crystal  case  functional  remark  result
anatase TiO2:Hf (1 Hf_Ti per 16 f.u.)  sp. gr. P-4m2, zero applied stress  DFT (PBEsol)  not checked against measurements  lowest non-acoustic phonon frequency at the gamma point (48-atom cell, LO-TO splitting omitted) 61 1/cm; highest zone-centre optical phonon frequency in the 48-atom cell without LO-TO splitting 850 1/cm
Ruddlesden-Popper Ba2TiO4  (001) film at 0% biaxial strain, space group Fmm2  DFT (PBEsol)  not checked against measurements  lowest non-acoustic phonon frequency at the gamma point (28-atom cell, LO-TO splitting omitted) 48 1/cm; highest zone-centre optical phonon frequency in the 28-atom cell without LO-TO splitting 728 1/cm
TiO2 in its rutile form  pseudomorphic (101) layer, equibiaxial strain +3%, crystal symmetry P1  DFT (PBEsol)  not checked against measurements  lowest non-acoustic phonon frequency at the gamma point (24-atom cell, LO-TO splitting omitted) 33 1/cm; highest zone-centre optical phonon frequency in the 24-atom cell without LO-TO splitting 767 1/cm
Bi-doped rutile TiO2 with 2 Bi replacing Ti and 1 O vacancy per 16 formula units  space group Cm, lowest-energy configuration sampled, fully relaxed at zero pressure  DFT (PBEsol)  not checked against measurements; the rutile cell can't hold a distortion that may lower it  lowest non-acoustic phonon frequency at the gamma point (47-atom cell, LO-TO splitting omitted) 38 1/cm; highest zone-centre optical phonon frequency in the 47-atom cell without LO-TO splitting 838 1/cm
perovskite-type BaSnO3  (001) film at +2% biaxial strain, space group Fmmm  DFT (PBEsol)  not checked against measurements; its symmetry isn't settled; a negative frequency is imaginary  lowest non-acoustic phonon frequency at the gamma point (20-atom cell, LO-TO splitting omitted) -14 1/cm; highest zone-centre optical phonon frequency in the 20-atom cell without LO-TO splitting 702 1/cm
SrTiO3 (perovskite, 8 f.u.) with In-for-Ti substitution (×1) and interstitial H (×1)  minimum-energy configuration among those examined, symmetry P1, at zero applied stress  DFT (PBEsol)  not checked against measurements  lowest non-acoustic phonon frequency at the gamma point (41-atom cell, LO-TO splitting omitted) 45 1/cm; highest zone-centre optical phonon frequency in the 41-atom cell without LO-TO splitting 2680 1/cm
rutile TiO2 with 1 Zr for Ti in 8 formula units  (101) film clamped to the lattice of SnO2, space group P1  DFT (PBEsol)  not checked against measurements; for one orientation of the dopants  lowest non-acoustic phonon frequency at the gamma point (24-atom cell, LO-TO splitting omitted) 60 1/cm; highest zone-centre optical phonon frequency in the 24-atom cell without LO-TO splitting 767 1/cm
rutile TiO2 codoped with 2 In_Ti and 2 Sb_Ti per 8 f.u.  space group Cm, lowest-energy configuration sampled, fully relaxed at zero pressure  DFT (PBEsol)  not checked against measurements  lowest non-acoustic phonon frequency at the gamma point (24-atom cell, LO-TO splitting omitted) 38 1/cm; highest zone-centre optical phonon frequency in the 24-atom cell without LO-TO splitting 769 1/cm
Ba-substituted perovskite SrTiO3 (3 Ba on Sr sites per 4 formula units)  lowest arrangement found, (001) film clamped to the lattice of LaNiO3, space group P4mm  DFT (PBEsol)  not checked against measurements; for one orientation of the dopants  lowest non-acoustic phonon frequency at the gamma point (20-atom cell, LO-TO splitting omitted) 97 1/cm; highest zone-centre optical phonon frequency in the 20-atom cell without LO-TO splitting 836 1/cm
rock-salt MgO with 8 Be for Mg in 16 formula units  lowest arrangement found, stress-free, space group P1  DFT (PBEsol)  not checked against measurements; the rock-salt cell is probably only metastable; the rock-salt cell is far from its ideal form  lowest non-acoustic phonon frequency at the gamma point (32-atom cell, LO-TO splitting omitted) 116 1/cm; highest zone-centre optical phonon frequency in the 32-atom cell without LO-TO splitting 1147 1/cm
(111)-oriented rock-salt MgO/CaO superlattice  periodic 1/1 stack of cation planes, vanishing stress tensor, sp. gr. R-3m  DFT (PBEsol)  not checked against measurements  lowest non-acoustic phonon frequency at the gamma point (16-atom cell, LO-TO splitting omitted) 176 1/cm; highest zone-centre optical phonon frequency in the 16-atom cell without LO-TO splitting 512 1/cm
RP-structured Sr5Ti4O13  (001) film at +2% biaxial strain, space group Cmc21  DFT (PBEsol)  not checked against measurements  lowest non-acoustic phonon frequency at the gamma point (44-atom cell, LO-TO splitting omitted) 50 1/cm; highest zone-centre optical phonon frequency in the 44-atom cell without LO-TO splitting 802 1/cm